Q: What does PBEsol give for the point defect Ni(Zn) in trigonal ordered Cd0.5Zn0.5O (P3m1, #156) (1 in every 9 substituted) (remark: doubtful: the moment doesn't fit the electron count, so bands are partly filled on this k-mesh)?
A: The net spin moment of the cell is 2.134 μB and the largest spin moment on one atom is 1.591 μB.

Task: estimate the PBEsol result for the (10-10) surface of ZrTa2C3 (P-3m1) (11.0 Å film).
Answer: mean distance to the nearest neighbour 2.115 Å, distance between the film's outermost nuclei 9.783 Å and shortest distance between two atoms 1.997 Å

Q: What does PBE give for the (100) surface of ZrTaIr2Si2 (Pmn21) (7.8 Å film)?
A: The mean distance to the nearest neighbour is 2.471 Å, the distance between the film's outermost nuclei is 6.346 Å and the shortest distance between two atoms is 2.306 Å.

Q: What does LDA give for the point defect Al(Sn) in trigonal TaSnSe4 (P-3m1, #164) (1 in every 4 substituted)?
A: The density of states within about 0.4 eV of the Fermi level is 0.398 states/eV per atom.

Task: estimate the r²SCAN result for orthorhombic Ta2NbSi6 (C222, #21).
Answer: lattice constant a 4.785 Å, lattice constant b 8.290 Å and lattice constant c 6.563 Å

Task: estimate the PBEsol result for MgLaGa (P-62m).
Answer: calculated band gap 0.00 eV

Task: estimate the MACE-MPA-0+D3(BJ) (machine-learned potential) result for rhombohedral Cd2Zn3S3Se2 (R3m, #160) (remark: without LO-TO splitting).
Answer: highest zone-center phonon 326 cm⁻¹

Q: What does HSE06 give for monoclinic Sc3In3GaN7 (Cm, #8)?
A: The calculated widest gap near the Fermi level is 1.693 eV and the calculated gap between filled and empty levels is 1.693 eV.